DFT results

wurtzite GaN [P63mc], Cd on Ga's site next to Cd on Ga's site, charge -1, spin 1/2, about Cs symmetry, nucleus: N with 3 Ga at 1.90 to 1.92 Å and 1 Cd at 2.17 Å, 3.32 Å from the atom with the most spin by DD-PBE0 on HSE06 geometries (remark: the sign means little, as η is near 1) => quadrupole coupling eQVzz/h of ¹⁴N 0.33 MHz
aluminium nitride (AlN), Be at the Al position neighboring a N monovacancy (Be$_{Al}$–V$_{N}$), charge +1, spin 1/2, about Cs symmetry, nucleus: N with 4 Al at 1.85 to 1.91 Å, 1.85 Å from the atom with the most spin, mean of 2 alike by r2SCAN on HSE06 geometries => quadrupole coupling eQVzz/h of ¹⁴N 0.52 MHz, net spin on the atom (in its Voronoi cell) 0.029 electrons